Simulation summary

At the DFT (r2SCAN) level, Pb₄S₃SnTe₂ (space group I4mm) shows a theoretical energy band gap of 0.65 eV.
At the hybrid DFT (HSE06) level, the (001) facet of Ca₄Mg (space group P-42₁c) (15.4 Å film) shows a theoretical energy band gap of 0.00 eV.
At the HSEsol level, SeSi₂ (space group Cmcm) shows a theoretical energy band gap of 0.44 eV.
At the r2SCAN+SOC level, AsC₆P₂Se₃Zr₁₂ (space group P-62m) shows a theoretical energy band gap of 0.00 eV.
According to hybrid DFT (HSE06), PbSe (space group P6₃/mmc) has a theoretical energy band gap of 0.15 eV. In the lab, PbSe (Fm-3m) shows a band gap of 0.28 eV (300 K).
At the hybrid DFT (HSE06) level, Ga₂PdSrZn (space group I-4m2) shows a theoretical energy band gap of 0.00 eV.
At the HSEsol level, the (101) facet of Bi₂CoTi₄ (space group I4/mcm) (10.9 Å film) shows a theoretical energy band gap of 0.00 eV.
At the DFT (LDA) level, PbCl2F (space group I4/mmm) shows a theoretical energy band gap of 0.16 eV.
According to HSE12s, the (100) facet of Al₂Ni₂Sc (space group P4/nmm) (3.8 Å film) has a theoretical energy band gap of 0.00 eV.
At the HSEsol level, the (100) facet of AlNiTi₂ (space group I4/mmm) (6.2 Å film) shows a theoretical energy band gap of 0.00 eV.
According to hybrid DFT (HSE06), artroeite (AlF₃H₂O₂Pb) has a theoretical energy band gap of 5.88 eV.
According to DFT-PBEsol, FeGa₄In (space group I4/mcm) has a theoretical energy band gap of 0.00 eV.
At the HSEsol level, a (001) film of SrS (about 15 Å thick, with Cd for the outermost Sr) shows a theoretical energy band gap of 1.19 eV.
At the r2SCAN+rVV10 level, the (110) facet of CrN₅Nb₂Ta₂ (space group I4mm) (6.5 Å film) (remark: not the ground state) shows a theoretical energy band gap of 0.00 eV.
At the hybrid DFT (HSE06) level, Br₆GePb₂ (space group P-31m) shows a theoretical energy band gap of 2.96 eV.
According to MS-B86bl, the (001) facet of NTi₂Zn (space group Cmcm) (8.3 Å film) has a theoretical energy band gap of 0.00 eV.
According to hybrid DFT (HSE06), a (10-10) film of Be2Re (about 11 Å thick, with Zn for the outermost Be) has a theoretical energy band gap of 0.00 eV.
According to DFT-PBEsol, the (001) facet of AuSr₂ (space group Pnnm) (9.0 Å film) has a theoretical energy band gap of 0.00 eV.
At the hybrid DFT (HSE06) level, NaO₈P₃ (space group C2/m) shows a theoretical energy band gap of 6.80 eV.
According to DFT-PBEsol, the (100) facet of Ge₂PdY₂ (space group P4/mbm) (6.8 Å film) has a theoretical energy band gap of 0.00 eV.
At the DFT (r2SCAN) level, the (10-10) facet of GaHf₆Sb₂ (space group P-62m) (6.5 Å film) shows a theoretical energy band gap of 0.00 eV.
According to hybrid DFT (HSE06), the (11-20) surface of CsLiTiF6 (space group P312) (10.6 Å film) has a theoretical energy band gap of 4.55 eV.
At the hybrid DFT (HSE06) level, the (110) facet of Hf₅Pd₃ (space group P4/mmm) (9.1 Å film) shows a theoretical energy band gap of 0.00 eV.
According to hybrid DFT (HSE06), CdCu₂SiTe₄ (space group Fmm2) has a theoretical energy band gap of 1.33 eV.